Compound; Symmetry; Case; experimental value; Functional; Result
La5Mg2N6; P63/mmc; -; -; Meep, on r²SCAN; "polarization extinction ratio (PER) of the wire grid at 193 nm 37.4 dB; wire-grid polarizer transmittance at 193 nm 27 %"
AgCuBeSnTe4; #82; temperature: 600, bands: hse06, carriers: electrons, doping: 19; -; perturbation theory (r²SCAN); ε_∞ (AMSET input) 12.9
CsSn3Sb3; #62; temperature: 900, bands: hse06, carriers: electrons, doping: 19; -; r²SCAN's bands fitted to HSE06's (with spin-orbit coupling); SOC-included HSE06 gap of the input bands 0.86 eV
WReIrB6; #40; -; -; DFT (r2SCAN); "TD-DFT reflectivity R at λ = 58.4 nm 44.8 %; TD-DFT reflectivity R at λ = 30.4 nm 0.95 %; TD-DFT optical penetration depth δ_p at λ = 58.4 nm 5.6 nm; TD-DFT optical penetration depth δ_p at λ = 30.4 nm 25.1 nm"
ordered BeSe0.8S0.2; #82; temperature: 300; -; r²SCAN+rVV10; "κ_L along the highest-κ direction at 300 K (r2SCAN, BTE) 57.80 W/mK; isotope-pure κ_ph at T = 300 K, averaged over directions (BTE, r2SCAN) 79.88 W/mK; 4ph scattering rate Γ_4ph normalised by the total rate for heat-carrying modes at 300 K (BTE with r2SCAN force constants) 4.3 %; cutoff MFP giving half of the total lattice thermal conductivity at 300 K by the BTE with the r2SCAN meta-GGA 271.7 nm; κ_lat along the a axis at 300 K from the phonon Boltzmann equation in r2SCAN 56.29 W/mK; κ_L along b at 300 K (r2SCAN, phonon BTE) 56.29 W/mK"
Hg2CdSeS2; #36; -; -; r²SCAN+rVV10 with independent particles and HSE06's gap, at long wavelengths; "zero-frequency birefringence at the independent-particle level 0.012; static refractive index in the independent-particle approximation 2.78"
selenium dioxide; #33; -; -; r²SCAN+rVV10; magnetization M 0.00 μB per atom
ZrSnO4; #109; -; -; hybrid DFT (HSE06); calculated lowest direct bandgap 4.05 eV
B6P; R-3m; -; -; DFT (r2SCAN); magnetization M 0.00 μB per atom
TiZnSb2; #122; -; -; r²SCANh; "calculated lowest direct bandgap 1.47 eV; calculated band gap including spin-orbit coupling 1.01 eV; crystal density 5.01 g/cm³; energy above the convex hull of competing phases 341 meV atom⁻¹"
yttrium(III) sulfide; #62; -; -; r²SCAN+rVV10; "modulus of rigidity 43 GPa; Young's modulus (Y) 110 GPa"
BeGeN2; P-4m2; -; -; DFT (r2SCAN); energy above the convex hull of competing phases -158 meV atom⁻¹
Li2MgF4; #166; -; -; rev-vdW-DF2; E_form -3.26 eV/atom
ScSiS3; #148; (0001) facet; -; DFT (r2SCAN); surface energy σ 0.04 J/m^2
In4S3; #62; -; -; DFT (r2SCAN); "crystal density 4.60 g/cm³; energy above the convex hull of competing phases 38 meV atom⁻¹; atomization energy per atom 3.20 eV/atom"
Bi3IrO7; #63; (110) facet; -; DFT (r2SCAN); surface energy σ 0.65 J/m^2
orthorhombic magnesium germanium nitride; #33; -; density 4.41 g/cm³ (X-ray density, X-ray powder diffraction); DFT (r2SCAN); "crystal density 4.42 g/cm³; energy above the convex hull of competing phases -255 meV atom⁻¹; atomization energy per atom 4.53 eV/atom"
Al2VS4; #166; -; -; r²SCAN+rVV10; "crystal density 2.77 g/cm³; energy above the convex hull of competing phases 16 meV atom⁻¹"
Hf3O3N2; #63; -; -; r²SCAN, without spin-orbit coupling, over all directions; electron effective mass 1.17 mₑ
Mg2InO(OH)3; #11; -; -; HSEsol; calculated VBM–CBM gap 0.00 eV
SrSc4O6; #12; -; -; DFT (r2SCAN); "modulus of rigidity 94 GPa; Young's modulus (Y) 238 GPa"
SrCu2O3; #65; -; -; r²SCAN+U; magnetization M 0.00 μB per atom
Hf2TeSe; P-6m2; element: Te; -; r²SCAN+rVV10, harmonic; "min ω_opt(Γ) (r2SCAN, < 0 if imaginary) 121 cm-1; highest Γ-point phonon frequency without LO-TO splitting (r2SCAN) 204 cm-1; lowest cell-doubling phonon frequency (r2SCAN, negative if imaginary) 69 cm-1; frequency of the most unstable phonon mode from r2SCAN (negative, or 0 if all modes are stable) 0 cm-1; maximum phonon wavenumber at the r2SCAN level 223 cm-1; r²SCAN mean phonon frequency 149 cm-1"
Mg4RhPd; #97; spin-orbit: if heavy; -; DFT (r2SCAN); "r2SCAN electron-phonon resistivity at 300 K in the lowest-resistivity direction, including any SOC correction 4.51 μΩ·cm; resistivity anisotropy ρ_max/ρ_min (r2SCAN, with any spin-orbit correction) 2.26; r2SCAN Ziman electron-phonon resistivity at 77 K, SOC-corrected where applicable 0.83 μΩ·cm; phonon-limited TCR at 300 K (r2SCAN, including any SOC correction) 0.367 % per K; Drude scattering time τ at 300 K 23.8 fs; intraband plasma energy at the r2SCAN level 6.09 eV"